Within HSE06 on r2SCAN geometries, an O atom (bonded to 3 Ga; 2.91 Å from the defect) at an O vacancy holding one H (charge +1; as H on metal; the missing O was bonded to 1 In and 2 Ga; nearest metals Ga at 1.6 Å, Ga at 2.0 Å, In at 2.5 Å, Ga at 3.3 Å and Ga at 3.6 Å) in amorphous In-Ga oxide (In:Ga = 1:5) (remark: such values missed their lab check; a learned potential made the glass; the sign means little, as η is near 1) is found to have an oxygen-17 quadrupolar coupling C_Q of -4.70 MHz.
Within r2SCAN, an O atom (bonded to 2 Ga and 1 Zn at 1.82 to 1.93 Å) in amorphous Ga-Zn oxide (Ga:Zn = 2:1) (defect-free, quenched sample 8) (remark: such values missed their lab check; a learned potential made the glass) is found to have an oxygen-17 quadrupolar coupling C_Q of 4.05 MHz and an EFG asymmetry parameter η of 0.29.
Within r2SCAN, an O atom (bonded to 2 In and 2 Zn; 3.25 Å from the defect) at an O vacancy holding one H (charge +1; as H on metal; the missing O was bonded to 1 In, 1 Ga and 1 Zn; nearest metals Ga at 1.7 Å, Zn at 1.8 Å, In at 2.3 Å, Zn at 3.4 Å and In at 3.5 Å) in amorphous In-Ga-Zn-O (In:Ga:Zn = 5:1:3) (remark: such values missed their lab check; a learned potential made the glass) is found to have an oxygen-17 quadrupolar coupling C_Q of -1.51 MHz and an EFG asymmetry parameter η of 0.35.
Within HSE06 on r2SCAN geometries, an O atom (bonded to 1 In and 2 Ga; 2.73 Å from the defect) at an O vacancy holding two H (charge +2; as one H on metal and a hydroxyl; the missing O was bonded to 1 In and 2 Ga; nearest metals Ga at 1.8 Å, Ga at 2.0 Å, In at 2.6 Å, In at 3.3 Å and In at 3.3 Å) in a-InGaO (In:Ga = 2:1) (remark: such values missed their lab check; a learned potential made the glass; includes a lasting rearrangement of the glass) is found to have an oxygen-17 quadrupolar coupling C_Q of 5.63 MHz.
An O atom (bonded to 2 Ga and 1 Zn; 3.23 Å from the defect) at an O vacancy (charge +2; the missing O was bonded to 2 Ga and 1 Zn; nearest metals Ga at 3.0 Å, Zn at 3.0 Å, Ga at 3.0 Å, Ga at 3.0 Å and Ga at 3.7 Å) in a-GaZnO (Ga:Zn = 1:1) was studied in LAK on r2SCAN geometries (remark: such values missed their lab check; a learned potential made the glass; includes a lasting rearrangement of the glass), where its oxygen-17 quadrupolar coupling C_Q equals 4.89 MHz.
Within HSE06 on r2SCAN geometries, an O atom (bonded to 2 In and 1 Zn; 3.57 Å from the defect) at interstitial H (charge +1; as a hydroxyl; nearest metals In at 2.5 Å, Zn at 2.5 Å, Zn at 2.5 Å, Ga at 2.8 Å and Zn at 3.1 Å) in amorphous InGaZnO4 (a-InGaZnO4) (remark: such values missed their lab check; a learned potential made the glass) is found to have an oxygen-17 quadrupolar coupling C_Q of 4.89 MHz.
An O atom (bonded to 2 In, 1 Ga and 1 Zn; 2.73 Å from the defect) at interstitial H (charge +1; as a hydroxyl; nearest metals In at 2.5 Å, Zn at 2.5 Å, Zn at 2.8 Å, In at 2.9 Å and In at 3.0 Å) in amorphous In-Ga-Zn oxide (In:Ga:Zn = 3:2:1) was studied in HSE06 on r2SCAN geometries (remark: such values missed their lab check; a learned potential made the glass), where its oxygen-17 quadrupolar coupling C_Q equals 2.71 MHz.
An O atom (bonded to 1 In and 2 Ga; 3.72 Å from the defect) at interstitial H (charge +1; as a hydroxyl; nearest metals Ga at 2.3 Å, Ga at 2.4 Å, In at 2.8 Å, Ga at 3.0 Å and Ga at 3.0 Å) in a-InGaO (In:Ga = 1:2) was studied in LAK on r2SCAN geometries (remark: such values missed their lab check; a learned potential made the glass), where its oxygen-17 quadrupolar coupling C_Q equals 4.36 MHz.
Within r2SCAN, an O atom (bonded to 3 In and 1 Ga; 2.48 Å from the defect) at an O vacancy with one H 3.4 Å away (charge -1; as H on metal; the missing O was bonded to 3 In and 1 Zn; the metals nearest to the vacant site are Ga at 1.6 Å, In at 1.7 Å, In at 2.4 Å, Zn at 3.0 Å and In at 3.6 Å) in amorphous In-Ga-Zn-O (In:Ga:Zn = 2:1:1) (remark: such values missed their lab check; a learned potential made the glass; metals trap two of the electrons, and in HSE06 such forms are almost never as stable as charge +1) is found to have an oxygen-17 quadrupolar coupling C_Q of 3.49 MHz and an EFG asymmetry parameter η of 0.47.
Within HSE06 on r2SCAN geometries, an O atom (bonded to 2 In and 2 Ga at 1.87 to 2.47 Å) in amorphous In-Ga-Zn-O (In:Ga:Zn = 2:3:1) (quenched structure 8, no defects) (remark: such values missed their lab check; a learned potential made the glass) is found to have an oxygen-17 quadrupolar coupling C_Q of -3.91 MHz.
An O atom (bonded to 2 In and 1 Ga; 3.46 Å from the defect) at interstitial H (charge -1; as a hydroxyl; nearest metals Ga at 2.4 Å, Ga at 2.4 Å, In at 3.0 Å, In at 3.0 Å and Zn at 3.3 Å) in amorphous In-Ga-Zn-O (In:Ga:Zn = 3:1:1) was studied in HSE06 on r2SCAN geometries (remark: such values missed their lab check; a learned potential made the glass; metals trap two of the electrons, and in HSE06 such forms are almost never as stable as charge +1; includes a lasting rearrangement of the glass), where its oxygen-17 quadrupolar coupling C_Q equals 2.71 MHz.
Within LAK on r2SCAN geometries, an O atom (bonded to 1 In and 3 Zn; 3.34 Å from the defect) at interstitial H (charge -1; as a hydroxyl; nearest metals Zn at 2.5 Å, In at 2.5 Å, Zn at 2.6 Å, In at 2.7 Å and Zn at 2.7 Å) in a-InZnO (In:Zn = 1:3) (remark: such values missed their lab check; a learned potential made the glass; it may ionize in a larger cell; metals trap two of the electrons, and in HSE06 such forms are almost never as stable as charge +1) is found to have an oxygen-17 quadrupolar coupling C_Q of 3.30 MHz.